Computed values

crystal; symmetry; case; method; remark; result
gas-phase ligand-exchange reaction RuH3F2 + SiH4 → RuH4F + SiH3F; -; -; ωB97M-V//ωB97X-D3(BJ); not checked against measurements; "ΔH of reaction at 298 K -126.0 kJ mol⁻¹; ΔrG(100 °C, 1 bar) -131.1 kJ mol⁻¹; ΔrG(200 °C, 1 bar) -132.5 kJ mol⁻¹; ΔrG(300 °C, 1 bar) -133.8 kJ mol⁻¹; ΔrG(400 °C, 1 bar) -135.2 kJ mol⁻¹"
bare CoSi2(111), ending in a Si-Co-Si trilayer; -; ordered monolayer of the amine C12H27N (R-NH2 → RNH2*, R = dodecyl), areal density 3.28 nm⁻², 2-molecule supercell; rev-vdW-DF2; "this kind of calculation missed its lab check; such changes were mostly too negative"; WF shift vs. uncoated substrate -2.77 eV
reaction Ni(Me-amd)2* → Ni(Me-amd)* + Me-amd* on Al-terminated Ni2Al3(10-11); -; Me-amd: N,N'-dimethylacetamidinate; harmonic transition-state theory on optB88-vdW//rev-vdW-DF2; "the same calculation in rev-vdW-DF2 missed its lab check on barriers; no saddle, as the path falls straight to the products"; "log10 of the forward rate constant in s⁻¹ at 200 °C 11.6; log10 of the forward rate constant in s⁻¹ at 300 °C 11.8; log10 of the forward rate constant in s⁻¹ at 400 °C 11.9; 300 °C reverse rate constant per site at unit coverages, log10(k/s⁻¹) 1.1; log10 of the reaction probability per gas-surface collision at 300 °C 0.0"
0°-aligned CaI2 bilayer with AbC-BcA stacking order; -; stacking sequence read from the bottom up, capital letters denote anions; rev-vdW-DF2 with spin-orbit coupling; not checked against measurements; computed E_gap 3.3 eV
4H-SiC; P63mc; F on C's site next to a vacancy of C, on the hexagonal site of C and the quasi-cubic site of C, net spin 1 μB at charge +2 and 0 μB at charge +1, in a metastable form at charge +2; DD-r²SCAN; it has rearranged away from the named sites; "double donor level (2+/1+) above Ev 0.90 eV; double donor level (2+/1+) below Ec 2.60 eV"
bare Ta(110); -; F atom (bonded to 3 Ta of the surface) of reacted SiF4 (split into F3Si (on Ta) and F (on Ta)), coverage 0.81 per nm²; r²SCAN ΔSCF on r²SCAN+rVV10 geometries; "its lab check passed, but had no case like this; other products may be lower"; binding energy of the F 1s photoemission line (zero at the Fermi level, calibrated using one measured line) 685.39 eV
H/Si(110) (H-capped everywhere but the reacting site); -; "band of the bend of SiH bonded to three Si (the higher in wavenumber of 2 such; one mode per cell) at the reacting site after the step Si2H5* → SiH* + SiH4(g) (at two bonded surface atoms (Si-Si2H5 and Si-H)), A_cell = 1.3 nm²"; DFT-PBEsol; "not checked against measurements; the product may have lower forms"; infrared intensity I⊥ (per cell, field perpendicular to the surface plane) 0.2 km/mol
HfZrO4; Pc; Si on Hf's site next to interstitial H, polar orthorhombic phase, Hf and Zr in alternate (001) planes, charge 0, spin 1/2, about C1 symmetry, nucleus: O with 1 Si at 1.64 Å, 1 Hf at 2.12 Å and 1 Zr at 2.26 Å, 1.64 Å from the atom with the most spin; hybrid DFT (HSE06); this charge is never the stable one; "¹⁷O A_iso -26.7 MHz; anisotropic ¹⁷O hyperfine coupling constant b (A∥ = a + 2b) -5.76 MHz; quadrupolar coupling constant χ of oxygen-17 3.20 MHz; quadrupolar asymmetry parameter ηQ 0.77; Voronoi spin population of the atom 0.032 electrons; PAW-sphere s spin population of the atom 0.003 electrons"
Cl-terminated (-111) surface of monoclinic HfO2 with 9.2 Cl atoms per nm²; -; reaction Hf(NH2)2* + Cl* + NH3(g) → Hf(NH2)3* + HCl(g) at a top Hf atom (originally bonded to 4 O and 3 Cl), A = 1.31 nm² per surface cell; r²SCAN+rVV10; "not checked against measurements; includes the strain of a crowded layer; may include a rearrangement of the surface"; reaction energy of the ligand uptake step 0.30 eV
amorphous Ga-Zn mixed oxide with a molar Ga-to-Zn ratio of 2:1; -; "O atom (bonded to 3 Ga; 2.65 Å from the defect) at an O vacancy (charge 0; the missing O was bonded to 2 Ga and 1 Zn; nearest metals Zn at 1.6 Å, Ga at 1.7 Å, Ga at 2.4 Å, Ga at 3.1 Å and Ga at 3.2 Å)"; DFT (r2SCAN); "not checked against measurements; a learned potential made the glass; with the core hole its sign may differ"; "initial-state O 1s core-level shift (CLS) from the mean O binding energy in the defect-free film 0.81 eV; initial-state oxygen 1s core-electron binding energy minus that of the same atom without the defect 0.35 eV"
amorphous In-Zn mixed oxide with a molar In-to-Zn ratio of 1:5; -; "O atom (of a hydroxyl; neighbours Zn at 1.96 Å (which has 4 O), Zn at 2.00 Å (4 O), Zn at 2.21 Å (5 O); H at 0.976 Å; 0.98 Å from the defect) at interstitial H (charge -1; as a hydroxyl; nearest metals Zn at 2.3 Å, Zn at 2.5 Å, Zn at 2.5 Å, Zn at 2.5 Å and In at 2.8 Å)"; DFT (r2SCAN); "such values missed their lab check; a learned potential made the glass; it may ionize in a larger cell; metals trap two of the electrons, and in HSE06 such forms are almost never as stable as charge +1; includes a lasting rearrangement of the glass"; "C_Q(¹⁷O) -5.57 MHz; ηQ 0.68"
cubic O3Y2; Ia-3; Zr-O pair (Zr_Y–O_i), charge -1, on the Y site with 6 O at 2.25 to 2.33 Å, atom: Y with 7 O at 2.25 to 2.45 Å, 2.3 Å from the defect; HSE06 ΔSCF on r²SCAN geometries; such values missed their lab check, which had only other elements; "Y 3d core-level shift relative to the same site in the perfect crystal -0.35 eV; Y 3d XPS chemical shift vs. the mean of all yttrium sites in the defect-free crystal -0.38 eV"